## orthorhombic CoNiGe (110) [Pmc21, orthorhombic], 10.0 Å film
HSE06 results
calculated band gap: 0.00 eV

## SrCu [R-3m]
HSE06 results
calculated band gap: 0.00 eV

## tetragonal RuIrO4 (110) [I41md, tetragonal], 4.5 Å film
optPBE-vdW results
calculated band gap: 0.00 eV

## monoclinic Ag2Au2Sn [Cm, monoclinic]
WC results
calculated band gap: 0.00 eV